Simulation summary

Crystal  Space group  Case  Theory  Remark  Change in rigid work of separation per C atom relative to the pure crystal [eV]  Peak tensile stress in unrelaxed cleavage [GPa]  Change in peak cohesive stress (σ_max − σ_max,pure)/σ_max,pure [%]
Rh  Fm-3m  cleavage through a sheet of interstitial C in the (111) plane, 4.0 C per nm² or 1 per 4 primitive cells of the plane, neutral cell, cut between atomic planes 2.19 Å apart  r2SCAN  not checked against measurements; r2SCAN probably overstates the clean faces' magnetism  -0.39  34.7  0.5